First-principles data

yttrium silver telluride YAgTe2 (space group P2/m) by r2SCAN -> mean distance from the Te site to its 5 nearest neighbours 2.991 Å